Computed values

r²SCAN+rVV10 predicts that the short-circuited ZrN(111)/Pca2_1-Hf0.5Zr0.5O2(001)/ZrN(111) heterostructure with each electrode terminated by its N plane (8 cation planes thick, ordered alloy, rock-salt ZrN strained to fit the film, abrupt single-domain model, polarization counted from cubic fluorite, at the interface that the polarization points away from) (remark: not checked against measurements; the electrode is strained by up to 6.7%; an electrode reconstructed; the film reconstructed here) has a Zr(film)–N(electrode) contacts per unit interface area of 1.3 per nm², a d_min(Zr_film–N_electrode) of 2.00 Å, an average contact length d_avg from zirconium in the film to nitrogen in the electrode of 2.00 Å, an O(film)–Zr(electrode) contacts per unit interface area of 15.1 per nm², a d_min(O_film–Zr_electrode) of 2.08 Å and an average contact length d_avg from oxygen in the film to zirconium in the electrode of 2.37 Å.